Q: What does PBE0-D3(BJ) give for gaseous GeF4(C2H4)?
A: The permanent electric dipole moment is 0.98 D, the highest occupied molecular orbital (HOMO) energy is -8.32 eV, the calculated ΔE<sub>HOMO</sub>-LUMO is 6.50 eV, the zero-point correction is 163.0 kJ/mol, the S⦵(298 K) is 422 J/(mol K) and the harmonic vibrational frequency of the most intense IR band is 792 cm-1.

Q: What does ωB97M-V without VV10//ωB97X-D3(BJ) give for gaseous TaHCl2 (name: dichlorohydridotantalum)?
A: The net dipole moment is 0.59 D.

Q: What does ωB97X-D3(BJ) give for gaseous SiH2ClSiH2Cl?
A: The net dipole moment is 0.00 D.

Q: What does ωB97X-D3(BJ) give for gaseous Ta(SiH2F)F4?
A: The net dipole moment is 1.07 D.

Task: estimate the scalar-relativistic r²SCAN result for an isolated As⁰–Y⁰ atom pair (positive sign corresponds to δ+ on Y, lowest electronic state obtained).
Answer: permanent dipole moment (PDM) at R = 1.3 Å 1.51 D, permanent dipole moment (PDM) at R = 1.4 Å 1.77 D, permanent dipole moment (PDM) at R = 1.5 Å 0.00 D, permanent dipole moment (PDM) at R = 1.6 Å 1.10 D, permanent dipole moment (PDM) at R = 1.8 Å 2.70 D and permanent dipole moment (PDM) at R = 2 Å 5.21 D

Q: What does ωB97M-V without VV10//ωB97X-D3(BJ) give for gaseous AsH(vinyl) (name: hydrido(vinyl)arsenic)?
A: The net dipole moment is 0.87 D.

Task: estimate the PBE0-D3(BJ) result for gaseous AlMe2(NCO).
Answer: permanent electric dipole moment 3.06 D, highest occupied molecular orbital (HOMO) energy -7.83 eV, calculated ΔE<sub>HOMO</sub>-LUMO 6.98 eV, zero-point correction 222.3 kJ/mol, S⦵(298 K) 387 J/(mol K) and harmonic vibrational frequency of the most intense IR band 2387 cm-1

Task: estimate the scalar-relativistic r²SCAN result for an isolated N⁰–Cu⁰ atom pair (positive sign corresponds to δ+ on Cu, lowest electronic state obtained).
Answer: permanent dipole moment (PDM) at R = 1.5 Å 2.86 D

Task: estimate the scalar-relativistic r²SCAN result for an isolated Sr⁰–Mo⁰ atom pair (positive sign corresponds to δ+ on Mo, lowest electronic state obtained).
Answer: permanent dipole moment (PDM) at R = 1.4 Å -0.15 D, permanent dipole moment (PDM) at R = 1.5 Å -0.67 D, permanent dipole moment (PDM) at R = 1.6 Å -1.26 D, permanent dipole moment (PDM) at R = 1.8 Å -2.55 D, permanent dipole moment (PDM) at R = 2 Å -2.97 D and permanent dipole moment (PDM) at R = 2.2 Å -3.62 D

Task: estimate the PBE0-D3(BJ) result for gaseous Ca(Me-amd)2 (Me-amd: N,N'-dimethylacetamidinato).
Answer: permanent electric dipole moment 0.02 D, highest occupied molecular orbital (HOMO) energy -5.27 eV, calculated ΔE<sub>HOMO</sub>-LUMO 4.87 eV, zero-point correction 685.9 kJ/mol, S⦵(298 K) 568 J/(mol K) and harmonic vibrational frequency of the most intense IR band 1577 cm-1

Q: What does ωB97X-D3(BJ) give for gaseous IrH(acac)Cl(CO) (acac: acetylacetonate)?
A: The net dipole moment is 6.47 D.

Q: What does ωB97M-V without VV10//ωB97X-D3(BJ) give for gaseous Nb(SH)5 (name: pentakis(sulfanyl)niobium)?
A: The net dipole moment is 1.17 D.